The Ag-Li pair (Ag_Zn–Li_Zn) in wurtzite zinc oxide (space group P63mc) (charge 0, spin 1, about Cs symmetry, nucleus: Zn with 4 O at 1.96 to 1.98 Å, 3.28 Å from the atom with the most spin, mean of 2 alike) was studied in r2SCAN on HSE06 geometries (remark: the isotropic part lacks core polarization), where its isotropic hyperfine coupling constant of ⁶⁷Zn equals -6.98 MHz and its b(⁶⁷Zn) (hyperfine convention A∥ = a + 2b) equals -0.76 MHz.